First-principles data

## Zr2N2O in I4/mmm, tetragonal, biaxially strained by +1.6% in the (001) plane
r²SCAN results
lattice constant a: 4.078 Å
lattice constant c: 10.90 Å
density: 4.149 g/cm³
mean distance to the nearest neighbour: 2.047 Å
shortest distance from Zr to its first shell of neighbours: 1.960 Å
longest distance from Zr to its first shell of neighbours: 2.178 Å